Calculated properties

Compound, Symmetry, Theory, Electron effective mass [electron masses]
triclinic C11H20AuClN4O, "P-1, no. 2", r2SCAN+rVV10, 1.50
triclinic CdB3O3(OH)5·H2O, "P-1, no. 2", r2SCAN+rVV10, 0.57
cubic Zn4IrSc, "F-43m, no. 216", DFT-r2SCAN, 1.30
triclinic Sn2CrLa6S14, "P1, no. 1", DFT-r2SCAN, 6.20
tetragonal PdSO4, "P4_2/m, no. 84", DFT-r2SCAN, 9.30
monoclinic AcSr2KTe4, "P2/m, no. 10", r2SCAN+rVV10, 0.43
monoclinic VBeSi2O6, "C2/c, no. 15", r2SCAN+U, 0.53
KCdRhF6, Imma, DFT-r2SCAN, 2.10
monoclinic SnKCsS3, "C2/m, no. 12", r2SCAN+rVV10, 0.95
orthorhombic Re2O7, "P2_12_12_1, no. 19", r2SCAN+rVV10, 6.20
C16H13ClO2, P21, r2SCAN+rVV10, 7.60
K2LaSbTe4, P2/m, r2SCAN+rVV10, 0.28
In(SH)S, Pmn21, DFT-r2SCAN, 0.22
hexagonal VKBr3, "P6_3/mmc, no. 194", r2SCAN+U+rVV10, 4.50
Rb3TaPo2S2, Fmm2, r2SCAN+rVV10, 1.10
orthorhombic NbLiO3, "Amm2, no. 38", DFT-r2SCAN, 0.57